{"formula": "CH adsorbed on Si-terminated Mo3Si(110) precovered with 11.8 N per nm²", "case": "1.35 nm² cell", "xc": "optB88-vdW//rev-vdW-DF2", "remark": "the same calculation in rev-vdW-DF2 missed its lab check on clean surfaces; the surface itself rearranges; the layer rearranges into a higher form than its reference, and a lower one may exist; the layer has a lower arrangement that the search missed; may include a further rebuilding of the surface", "formation energy (against CH4(g) and H2(g)) [eV]": 0.81, "change in adsorption energy from the clean surface (positive if weaker) [eV]": -0.50}
{"formula": "chd adsorbed on Ru(0001) precovered with 11.8 F per nm²", "case": "1.02 nm² cell, chd: 1,3-cyclohexadiene", "xc": "rev-vdW-DF2", "remark": "this method missed its lab check on clean surfaces; includes a transfer of charge that depends on the cell, and is probably overstated", "adsorption energy (negative if bound) [eV]": -1.14}